First-principles data

| compound | system | theory | remark | isotropic Mo-95 hyperfine coupling of the atom with the most spin (charge state -1) [MHz] |
|---|---|---|---|---|
| Cl on S's site with added H near the interface of amorphous HfO2 on monolayer MoS2 | 1.3 Å from interface 1 in monolayer MoS<sub>2</sub> | HSE06+D3(BJ) | one site in one model; this method missed its lab check | 53.8 |